First-principles data

InGaZnO4 in a low-density amorphous state at 5.53 g/cm³, O atom (bonded to 1 In, 1 Ga and 2 Zn at 1.89 to 2.17 Å), sample 3, generated by quenching, no defect introduced by DFT-r2SCAN (remark: such values missed their lab check; a learned potential made the glass) → ¹⁷O quadrupole coupling constant (C_Q) 2.53 MHz, η (EFG) 0.66